formula & space group & system & theory & remark & result \\
\hline
bare α-quartz SiO2(0001), closed by siloxane bridges & - & gain peak (mostly the antisymmetric C-H stretch of CH3 bonded to N) in the infrared difference spectrum (after less before, reacting groups only, field normal to the surface, 20 cm-1 line width) of the step Hf(NEtMe)4 → Hf(NEtMe)3* + NEtMe*, 1.4 nm² cell & r2SCAN+rVV10 & not checked against measurements; the product may have lower forms & infrared intensity gained (per cell, as that of one line of the same height) 54 km/mol \\
cubic Rb$_2$SbBr$_6$ & Fm-3m & r2SCAN structure & LAK + Boltzmann transport with a constant mean free path & the same calculation in r2SCAN missed its lab check; without dispersion, so weakly bound layers or chains may lie too far apart & ordinary weak-field Hall coefficient at 295 K (negative if electron-like) -6.06 ×10⁻¹⁰ m³/C \\
an adlayer of atomic H on Ni-terminated δ-Ni2Si(100) (axes b < a < c) & - & 1.05 nm² cell & RPBE//rev-vdW-DF2 & not checked against measurements & mean formation energy per adsorbate (1.0 per nm², against H2(g)) -0.18 eV; mean formation energy per adsorbate (3.8 per nm², against H2(g)) -0.21 eV; mean formation energy per adsorbate (7.6 per nm², against H2(g)) -0.13 eV; mean formation energy per adsorbate (11.5 per nm², against H2(g)) -0.10 eV; mean formation energy per adsorbate (13.4 per nm², against H2(g)) -0.05 eV \\
cubic NiAl & Pm-3m & freestanding 1.21 nm thick membrane with (110) surface orientation, made, 6 atomic layers & r2SCAN & - & relaxed interlayer spacing (layers 1 and 2 from the top) 2.014 Å; relaxed interlayer spacing (layers 2 and 3 from the top) 2.016 Å; relaxed interlayer spacing (layers 3 and 4 from the top) 2.032 Å \\
polar dissociation of an isolated Sn(O)H molecule to SnH⁺ and O⁻ by electron impact & - & - & PBE0-D3(BJ)//ωB97X-D3(BJ) & not checked against measurements & thermochemical threshold energy at 0 K 9.55 eV \\
GaN & - & $\mathrm{P_{N}}$–$\mathrm{P_{N}}$ center, charge +2 & r2SCAN & such values missed their lab check & initial-state N 1s binding-energy shift from the perfect crystal (mean over 2 atoms 2.9 Å from the defect's centre) 0.54 eV; initial-state N 1s binding-energy shift from the perfect crystal (mean over 2 atoms 3.1 Å from the defect's centre) 0.93 eV; initial-state N 1s binding-energy shift from the perfect crystal (mean over 2 atoms 3.5 Å from the defect's centre) 0.61 eV; initial-state N 1s binding-energy shift from the perfect crystal (one atom 3.7 Å from the defect's centre) 0.71 eV; initial-state N 1s binding-energy shift from the perfect crystal (mean over 2 atoms 4.7 Å from the defect's centre) 0.95 eV \\
gas-phase dissociation GeCl2(PMe3) → GeCl(PMe3) + Cl & - & - & PBE0-D3(BJ)//ωB97X-D3(BJ) & not checked against measurements & bond dissociation energy at 0 K 3.95 eV \\
gas-phase dissociative ionization e⁻ + TeCl(SMe) → TeCl + SMe⁺ + 2 e⁻ & - & - & PBE0-D3(BJ)//ωB97X-D3(BJ) & not checked against measurements & thermochemical threshold energy at 0 K 11.36 eV \\